Calculated properties

monoclinic Mo2S2SeTe (C2/m, monoclinic), two-dimensional crystal, 3-layer-thick film; HSE06+D3; average nearest-neighbor distance ⟨dNN⟩: 2.451 Å; height difference Δz between the highest and lowest atoms: 17.05 Å; average spacing between adjacent layers: 6.714 Å
monoclinic Pt3TeS5 (Cm, monoclinic), two-dimensional crystal, 2-layer-thick film; r²SCAN+D3(BJ); average nearest-neighbor distance ⟨dNN⟩: 2.410 Å; height difference Δz between the highest and lowest atoms: 8.320 Å; average spacing between adjacent layers: 5.386 Å
hexagonal InGaSeTe (P6_3mc, hexagonal), two-dimensional crystal, number of layers: 1; HSE06+D3; average nearest-neighbor distance ⟨dNN⟩: 2.639 Å; height difference Δz between the highest and lowest atoms: 5.137 Å; unit-cell edge length a: 4.049 Å
tetragonal Ta2Nb2CrN5 (I4mm, tetragonal), (110)-oriented surface, d_slab = 4.3 Å; r2SCAN meta-GGA (remark: not the ground state); average nearest-neighbor distance ⟨dNN⟩: 2.135 Å; film thickness t from the outermost nuclear positions: 2.675 Å; closest atom–atom distance: 2.094 Å
scheelite-type UGeO4, (001)-oriented surface, d_slab = 5.5 Å; DFT (PBEsol); average nearest-neighbor distance ⟨dNN⟩: 1.858 Å; film thickness t from the outermost nuclear positions: 4.436 Å; closest atom–atom distance: 1.767 Å
monoclinic YInI6 (C2, monoclinic), two-dimensional crystal, 2-layer-thick film; HSE06+D3; average nearest-neighbor distance ⟨dNN⟩: 2.943 Å; height difference Δz between the highest and lowest atoms: 10.62 Å; average spacing between adjacent layers: 7.172 Å
orthorhombic scandium oxychloride (Pmmn, orthorhombic), two-dimensional crystal, 3-layer-thick film; HSE06+D3; average nearest-neighbor distance ⟨dNN⟩: 2.218 Å; height difference Δz between the highest and lowest atoms: 22.26 Å; average spacing between adjacent layers: 8.372 Å
tetragonal NpOS (P4/nmm, tetragonal), (100)-oriented surface, d_slab = 5.6 Å; DFT (PBEsol); average nearest-neighbor distance ⟨dNN⟩: 2.363 Å; film thickness t from the outermost nuclear positions: 5.092 Å; closest atom–atom distance: 2.096 Å
orthorhombic CsRbPdSe2 (Imm2, orthorhombic), (010)-oriented surface, d_slab = 11.4 Å; HSE06 hybrid DFT; average nearest-neighbor distance ⟨dNN⟩: 2.867 Å; film thickness t from the outermost nuclear positions: 10.72 Å; closest atom–atom distance: 2.506 Å
La3Y2Au3, (001)-oriented slab, ~11 Å thick, indexed on the ordered crystal's axes, outermost Y replaced by Gd; DFT (PBEsol); average nearest-neighbor distance ⟨dNN⟩: 3.006 Å; height difference Δz between the highest and lowest atoms: 9.887 Å; dNN between a substituted site and the rest of the film: 2.864 Å
rhombohedral SrPdGa2 (R-3m, rhombohedral), (11-20)-oriented surface, d_slab = 6.5 Å; r2SCAN meta-GGA; average nearest-neighbor distance ⟨dNN⟩: 2.696 Å; film thickness t from the outermost nuclear positions: 4.713 Å; closest atom–atom distance: 2.488 Å
Ba3Pd2Cu2 (C2/m), (010) surface, 10.9 Å film; r2SCAN meta-GGA; average nearest-neighbor distance ⟨dNN⟩: 2.799 Å; film thickness t from the outermost nuclear positions: 9.271 Å; closest atom–atom distance: 2.423 Å
rhombohedral In5N4P (R3m, rhombohedral), (11-20)-oriented surface, d_slab = 3.6 Å; r2SCAN meta-GGA; average nearest-neighbor distance ⟨dNN⟩: 2.095 Å; film thickness t from the outermost nuclear positions: 3.192 Å; closest atom–atom distance: 2.047 Å
triclinic magnesium titanate (P-1, triclinic), (001)-oriented surface, d_slab = 10.1 Å; HSE06 hybrid DFT; average nearest-neighbor distance ⟨dNN⟩: 1.844 Å; film thickness t from the outermost nuclear positions: 8.705 Å; closest atom–atom distance: 1.706 Å
monoclinic InSbTe3 (P2/m, monoclinic), two-dimensional crystal, number of layers: 1; r²SCAN+D3(BJ); average nearest-neighbor distance ⟨dNN⟩: 2.961 Å; height difference Δz between the highest and lowest atoms: 7.252 Å; unit-cell edge length a: 4.236 Å; lattice parameter b: 7.330 Å
rhombohedral CoAgCu2 (R3m, rhombohedral), (11-20)-oriented surface, d_slab = 5.2 Å; r2SCAN meta-GGA; average nearest-neighbor distance ⟨dNN⟩: 2.441 Å; film thickness t from the outermost nuclear positions: 4.397 Å; closest atom–atom distance: 2.300 Å
YCu2Zn (Pnma), (100) surface, 3.4 Å film; r2SCAN meta-GGA; average nearest-neighbor distance ⟨dNN⟩: 2.519 Å; film thickness t from the outermost nuclear positions: 3.109 Å; closest atom–atom distance: 2.368 Å
cubic ScPtAgZn (F-43m, cubic), (110)-oriented surface, d_slab = 9.0 Å; r2SCAN meta-GGA; average nearest-neighbor distance ⟨dNN⟩: 2.631 Å; film thickness t from the outermost nuclear positions: 8.343 Å; closest atom–atom distance: 2.524 Å
Mg2Ag2In, (100)-oriented slab, ~8 Å thick, indexed on the ordered crystal's axes, outermost Ag replaced by Au; DFT (PBEsol); average nearest-neighbor distance ⟨dNN⟩: 2.750 Å; height difference Δz between the highest and lowest atoms: 6.050 Å; dNN between a substituted site and the rest of the film: 2.727 Å
monoclinic Ba2CaUO6 (P2_1/c, monoclinic), (010)-oriented surface, d_slab = 6.1 Å; HSE06 hybrid DFT; average nearest-neighbor distance ⟨dNN⟩: 2.102 Å; film thickness t from the outermost nuclear positions: 4.977 Å; closest atom–atom distance: 1.920 Å
ScHfCu (I4mm), (110) surface, 11.1 Å film; r2SCAN meta-GGA; average nearest-neighbor distance ⟨dNN⟩: 2.691 Å; film thickness t from the outermost nuclear positions: 8.976 Å; closest atom–atom distance: 2.584 Å
hexagonal Sc4GaAlN2 (P-6m2, hexagonal), (11-20)-oriented surface, d_slab = 4.8 Å; r2SCAN meta-GGA; average nearest-neighbor distance ⟨dNN⟩: 2.258 Å; film thickness t from the outermost nuclear positions: 3.210 Å; closest atom–atom distance: 2.035 Å
monoclinic SnTe5 (P2/m, monoclinic), (100)-oriented surface, d_slab = 5.5 Å; r2SCAN meta-GGA; average nearest-neighbor distance ⟨dNN⟩: 3.032 Å; film thickness t from the outermost nuclear positions: 3.314 Å; closest atom–atom distance: 2.998 Å
hexagonal Sc3FeGa3Sn2 (P-62m, hexagonal), (10-10)-oriented surface, d_slab = 18.0 Å; r2SCAN meta-GGA; average nearest-neighbor distance ⟨dNN⟩: 2.599 Å; film thickness t from the outermost nuclear positions: 16.51 Å; closest atom–atom distance: 2.419 Å
tetragonal Hf5RhSb2 (I4/mcm, tetragonal), (101)-oriented surface, d_slab = 9.8 Å; r2SCAN meta-GGA; average nearest-neighbor distance ⟨dNN⟩: 2.733 Å; film thickness t from the outermost nuclear positions: 8.802 Å; closest atom–atom distance: 2.533 Å
tetragonal TaNb2Mo3 (P4/mmm, tetragonal), (101)-oriented surface, d_slab = 12.1 Å; r2SCAN meta-GGA; average nearest-neighbor distance ⟨dNN⟩: 2.697 Å; film thickness t from the outermost nuclear positions: 10.84 Å; closest atom–atom distance: 2.593 Å
tetragonal V5MoFe4 (P4/mmm, tetragonal), (110)-oriented surface, d_slab = 6.2 Å; r2SCAN meta-GGA (remark: doubtful); average nearest-neighbor distance ⟨dNN⟩: 2.510 Å; film thickness t from the outermost nuclear positions: 4.406 Å; closest atom–atom distance: 2.471 Å
orthorhombic Mg2ZnO3 (Cmmm, orthorhombic), (010)-oriented surface, d_slab = 6.4 Å; HSE06 hybrid DFT; average nearest-neighbor distance ⟨dNN⟩: 2.103 Å; film thickness t from the outermost nuclear positions: 4.250 Å; closest atom–atom distance: 2.082 Å
GdZnSn2 (P4/nmm), (101) surface, 11.9 Å film; DFT (PBEsol); average nearest-neighbor distance ⟨dNN⟩: 2.878 Å; film thickness t from the outermost nuclear positions: 11.30 Å; closest atom–atom distance: 2.603 Å
PdZn5 (Amm2), (110) surface, 3.5 Å film; DFT (PBEsol); average nearest-neighbor distance ⟨dNN⟩: 2.512 Å; film thickness t from the outermost nuclear positions: 3.631 Å; closest atom–atom distance: 2.487 Å
orthorhombic ScAgSe2 (P2_12_12_1, orthorhombic), (100)-oriented surface, d_slab = 7.9 Å; HSE06 hybrid DFT; average nearest-neighbor distance ⟨dNN⟩: 2.629 Å; film thickness t from the outermost nuclear positions: 6.472 Å; closest atom–atom distance: 2.545 Å
orthorhombic Ga2Al3As3Sb2 (Imm2, orthorhombic), (100)-oriented surface, d_slab = 8.3 Å; HSE06 hybrid DFT; average nearest-neighbor distance ⟨dNN⟩: 2.503 Å; film thickness t from the outermost nuclear positions: 7.068 Å; closest atom–atom distance: 2.423 Å